Within r²SCAN+D3(BJ)-ATM, CuBS2 (I-42d) is found to have a V/N of 13.9 Å³ per atom.
monoclinic WZnO₄ (#13) (uniaxial strain ∥ [001]: -1.2%) was studied in r2SCAN meta-GGA, where its calculated direct band gap equals 3.356 eV.